Calculated properties

crystal	symmetry	method	result
Heusler Mn2VGe	#225	DFT (PBEsol)	volumetric mass density 8.42 g/cm^3; decomposition energy ΔEd (compound minus competing phases) -55 meV/atom; DOS(EF) 0.61 per eV per atom
Mg4Se3S	#160	r2SCAN+rVV10	volumetric mass density 3.03 g/cm^3; decomposition energy ΔEd (compound minus competing phases) 36 meV/atom; cohesive energy (E_coh) 3.79 eV per atom